amorphous TiO2 with 4.1 OH per nm², carrying the product of Ru(dmbd)(CO)3 → Ru(dmbd)(CO)2* + CO, H2 adsorbed, 1.46 nm² cell
functional: rev-vdW-DF2//r2SCAN+rVV10
remark: not checked against measurements; one patch of a glass that a learned potential made
molecular adsorption energy, E(surface + molecule) − E(surface) − E(molecule): -0.19 eV

Si0.5Ge0.5(100)-(2×1), with one H on each dimer atom, after adsorbing 19.6 O per nm², removal of one surface atom as SiO(g), 1.23 nm² cell
functional: HSE06//r2SCAN+rVV10
remark: not checked against measurements; a rebuilt layer, which a real surface needn't reach; an upper bound; one random arrangement of the alloy
energy required for removal at the least strongly held site found, any ligands being taken from the surface: 4.42 eV

a-SiO2 with 4.1 surface OH sites per nm², etch step (*O)3SiCl + Cl2(g) → (*O)2SiCl2 + *OCl (Cl2 breaking the Si-O back bond), surface Si with pre-reaction bonds to O of 1.61, 1.63 and 1.64 Å and to Cl of 2.01 Å, of which the 1.64 Å one breaks, lateral cell area 1.45 nm²
functional: rev-vdW-DF2//r2SCAN+rVV10
remark: r2SCAN+rVV10 missed its lab check on barriers; a lower path may exist; one patch of a glass that a learned potential made; one site of one small amorphous model; the surface is metastable, as it has a lower form
forward barrier from the adsorbed state: 2.72 eV
TS energy relative to isolated reactants: 2.26 eV
Ea,rev: 1.96 eV
ΔE‡_overall (maximum of Ej − Ei with state j after state i): 2.72 eV

isolated neutral Li–Zn diatomic system, for the lowest state found, signed by the polarity of the zinc end
functional: scalar-relativistic r2SCAN
dipole moment at a separation of 2.2 Å: -0.68 D
dipole moment at a separation of 2.4 Å: -0.89 D
dipole moment at a separation of 2.6 Å: -1.00 D

gaseous BHMeCl⁺, doublet, cation of: chloro(methyl)borane
functional: ωB97X-D3(BJ)
ZPE: 1.260 eV
smallest harmonic wavenumber: 122 1/cm
highest normal-mode frequency (harmonic): 3242 1/cm

gas-phase reaction SnH2(NCMe) → SnH2 + MeCN, NCMe: acetonitrile
functional: r2SCAN-D4//PBE0-D3(BJ)
remark: not checked against measurements
bond dissociation energy at 298 K (as an enthalpy): 67.4 kJ/mol

amorphous Al2O3 on amorphous InGaZnO4, O atom (bonded to 1 H at 0.99 Å, 1 Ga at 1.90 Å and 1 Zn at 1.99 Å; bonded to the added H; 2.2 Å into the amorphous InGaZnO4 from the interface) at a Ga vacancy with added 2 H (charge +1; 2.0 Å into the amorphous InGaZnO4 from the interface) in a stack
functional: PBEsol ΔSCF on HSE06 geometries
remark: atoms' shifts narrowly missed their lab check; one small model of the interface; includes a wider rearrangement of the stack; a lower structure may be missing
defect-induced shift in the O 1s binding energy of the same atom: 1.69 eV
ΔEB^initial(O 1s) vs. the same atom without the defect: 0.98 eV
final-state contribution to the O 1s core-level shift relative to the same atom without the defect: 0.71 eV

1,3-dimethylimidazol-2-ylidene adsorbed on hydroxylated monoclinic HfO2(-111), with 2.3 terminal OH and 2.3 bridging OH per nm², molecularly adsorbed at 0.76 per nm²
functional: RPBE-D3//r2SCAN+rVV10
remark: not checked against measurements
energy of adsorption, negative when adsorption is favorable: -1.66 eV

β-Si3N4 (space group P63/m), Sb on N's site, charge -1, spin 1/2, on the N site with 3 Si at a mean 1.74 Å, about Cs symmetry, nucleus: N with 3 Si at 1.73 to 1.77 Å, 3.09 Å from the atom with the most spin
functional: hybrid DFT (HSE06)
remark: this charge is never the stable one
p-orbital spin population in the atom's PAW sphere: 0.019 electrons

Cl-terminated Si(111) (one Cl per top Si atom) with 2.6 Cl per nm² replaced by F, 1.15 nm^2 surface supercell
functional: r2SCAN+rVV10
remark: from a provisional projection
initial mean ICOHP of intact Si–Si backbonds, surface Si later bonded to 1 added F: -5.52 eV
final-state average ICOHP of the unbroken back bonds to Si of surface Si atoms having 1 added F neighbors: -5.66 eV

wurtzite GaN with Sc on 25% of the cation sites, (0001) film at 0% biaxial strain, one quasi-random Ga36Sc12N48 cell, single domain
functional: r2SCAN+rVV10
remark: this method missed its lab check
effective thin-film piezoelectric coefficient d33,f (substrate-clamped, along the surface normal): 5.64 pm/V

isolated neutral Xe–La diatomic system, spin-polarized (unrestricted), lowest state found
functional: scalar-relativistic r2SCAN
⟨S²⟩ at 2.4 Å: 1.47
⟨S²⟩ at 2.6 Å: 1.51
⟨S²⟩ at 2.8 Å: 1.55
⟨S²⟩ at 3 Å: 3.76
⟨S²⟩ at 3.25 Å: 3.75
⟨S²⟩ at 3.5 Å: 3.75

zinc-blende BP (space group F-43m), O on P's site, charge -1, O relaxed off the site, no free-carrier scattering, 1e20 defects/cm³
functional: PBEsol (partly with r2SCAN force constants) + T-matrix and Boltzmann transport
remark: the same calculation in r2SCAN missed its lab check on dopants that give free carriers; from a small supercell, whose images affect the defect strongly
avg. phonon-defect scattering rate (ΔM only, f = 1.5 THz): 0.0087 ns⁻¹
avg. phonon-defect scattering rate (ΔM only, f = 2 THz): 0.028 ns⁻¹
avg. phonon-defect scattering rate (ΔM only, f = 3 THz): 0.14 ns⁻¹
avg. phonon-defect scattering rate (ΔM only, f = 4 THz): 0.47 ns⁻¹
avg. phonon-defect scattering rate (ΔM only, f = 6 THz): 3.1 ns⁻¹
avg. phonon-defect scattering rate (ΔM only, f = 8 THz): 14 ns⁻¹

anatase TiO2 supercell of 8 formula units with 1 Be and 1 W substituting for Ti, most stable of the configurations tested, unstressed
functional: DFT (LDA)
remark: the same calculation in r2SCAN+rVV10 missed its lab check; the rutile cell is partly reconstructed; these methods wrongly put other TiO2 phases below rutile
energy relative to rutile: 11.9 meV per formula unit

a-InZnO (In:Zn = 1:3), O atom (bonded to 4 Zn; 3.75 Å from the defect) at an O vacancy holding two H (charge +2; as one H on metal and a hydroxyl; the missing O was bonded to 1 In and 3 Zn; nearest metals Zn at 1.9 Å, Zn at 1.9 Å, In at 2.4 Å, Zn at 2.5 Å and Zn at 3.0 Å)
functional: DFT (r2SCAN)
remark: such values missed their lab check; a learned potential made the glass
electric quadrupole coupling constant C_Q of the O-17 nucleus: 0.96 MHz
EFG tensor asymmetry: 0.04

thermal ALD of Ir on Ir(211) from Ir(CH2CHCH2)(CO)3, then H2, doses: 10 Pa for 2 s then 100 Pa for 10 s, with 5 s purges
functional: a mean-field microkinetic model on RPBE//rev-vdW-DF2 (worse than guessing on published processes)
remark: this model missed its lab check; every site acts as a step edge in the model; the precursor already loosens a ligand as it lands; the model has no sink for the precursor's carbon, so any that stays limits growth; no sign that the precursor is stable; the window has gaps; near this end, growth that counts as self-limited may still rise with the dose
top of the ALD temperature window over a 50 to 400 °C sweep: 400 °C